[Kwant, on bands from HSE06 with spin-orbit coupling] hexagonal gallium telluride in P6₃/mmc, No. 194, donors: 10, acceptors: 10, bias: 0.8 (remark: or more, for an indirect gap, without phonons): tunnelling resistance at zero bias = 5 log₁₀ of Ω cm²